Computed values

| Crystal | Symmetry | System | Functional | Remark | Result |
|---|---|---|---|---|---|
| Sc$_{12}$Co$_{2}$IrSnSi$_{2}$ | No. 71 | - | r2SCAN | - | formation enthalpy -0.58 eV per atom |
| La$_{3}$BiO$_{2}$S$_{4}$ | No. 11 | - | r²SCAN+rVV10 | - | net magnetic moment μ 0.00 μ_B/atom |
| SrBeSi (strontium beryllium silicide) | No. 194 | - | r2SCAN | - | formation enthalpy -0.33 eV per atom |
| Sc$_{4}$TaN$_{5}$ (scandium tantalum nitride) | No. 71 | (010)-oriented surface | r2SCAN | - | work function Φ 2.14 eV |
| rocksalt neodymium monoantimonide | - | - | r²SCAN+rVV10 | - | ρ$_{calc}$ 6.84 g/cm^3; energy relative to competing phases -262 meV per atom; total density of states (TDOS) at E$_{F}$ 0.11 per eV per atom |
| NiMn$_{7}$O$_{16}$ (nickel manganese oxide) | No. 10 | (201)-oriented surface | the study of adsorption in HSE06+D4 (starting from r²SCAN's structures) | - | NH$_{3}$ adsorption energy (HSE06+D4) -1.80 eV |
| Na$_{7}$Li intermetallic | No. 129 | - | r2SCAN | - | B$_{0}$ 8 GPa |
| Dy$_{2}$CuGa$_{2}$O$_{7}$ (dysprosium copper gallium oxide) | No. 58 | - | r2SCAN | - | formation enthalpy -2.61 eV per atom |
| CsAuIn$_{4}$ intermetallic | No. 129 | - | r²SCAN+rVV10 | - | ρ$_{calc}$ 7.26 g/cm^3; energy relative to competing phases 42 meV per atom; cohesive energy of the solid 2.78 eV per atom; total density of states (TDOS) at E$_{F}$ 0.41 per eV per atom |
| Ta$_{2}$W$_{3}$Sn intermetallic | No. 129 | - | r2SCAN | - | V/N 18.3 Å³/atom |
| Sc$_{4}$Ta$_{2}$C$_{5}$ (scandium tantalum carbide) | No. 8 | - | r2SCAN | - | B$_{0}$ 166 GPa |
| Li$_{6}$Zn$_{2}$P (lithium zinc phosphide) | No. 164 | - | r2SCAN | - | shear modulus μ 29 GPa; modulus of elasticity 72 GPa |
| TiNb3SiS4 | I4/mcm | (110) surface | r2SCAN | - | γ$_{surf}$ 0.00 J m⁻² |
| Be$_{3}$TeSe$_{2}$ | No. 36 | start: r²SCAN | GW (G0W0 from r²SCAN) | - | calculated E$_{gap}$ 4.25 eV |
| RaB$_{2}$O$_{4}$ | No. 12 | - | r²SCAN+rVV10 | - | net magnetic moment μ 0.00 μ_B/atom |
| ScAl intermetallic | No. 99 | neutral vacancy on the Sc sublattice | r2SCAN | - | total magnetic moment difference (cell with one vacancy minus perfect cell) 0.33 Bohr magnetons |
| Dy$_{7}$O$_{9}$F$_{3}$ | No. 146 | - | TASK | 4f levels left out | calculated E$_{gap}$ 6.07 eV |
| Tl2HfO3 | Cmcm | (110) surface | r²SCAN+rVV10 | - | E$_{vac}$ − E$_{VBM}$ 5.56 eV |
| Na$_{4}$Pt$_{4}$Cu$_{3}$Ag intermetallic | No. 12 | - | r2SCAN | - | net magnetic moment μ 0.00 μ_B/atom |
| CsRh$_{4}$Ge$_{2}$As | No. 129 | - | r2SCAN | - | shear modulus μ 34 GPa; modulus of elasticity 84 GPa |
| Gd2HfO5 | Cmcm | - | HSE06 | - | calculated E$_{gap}$ 5.43 eV |
| WCl$_{2}$F$_{2}$ | No. 71 | - | r²SCAN+rVV10 | - | formation enthalpy -1.87 eV per atom |
| La3InO6 | Cmc21 | neutral O vacancy, O-rich | r2SCAN | - | formation energy 3.78 eV |
| Rb$_{2}$AgVTe$_{4}$ (rubidium silver vanadium telluride) | No. 70 | - | r²SCAN+rVV10 | - | shear modulus μ 7 GPa; modulus of elasticity 18 GPa |